Simulation summary

r2SCAN gives Ga substituting for Al (next to 6 Al, 4 Co, 2 Ni and 2 Ru) in Ru2Co3NiAl6 (space group Pmmm) (1 in 12) (remark: doubtful) an a-axis length of 2.949 Å, a b-axis length of 5.767 Å, a unit-cell parameter c of 8.572 Å, a ⟨d_NN⟩ (dopant site, 14-fold coordination) of 2.673 Å and a relative change in volume per atom of 0.582 %.